Simulation summary

We ran Stillinger-Weber (force field) on CdS4Se2Zn5 (#156) (under +4.5% shear between [0001] and [11-20]) and found that its energy relative to the unstrained cell is 4.182 meV/atom and its shear stress is 1.388 GPa.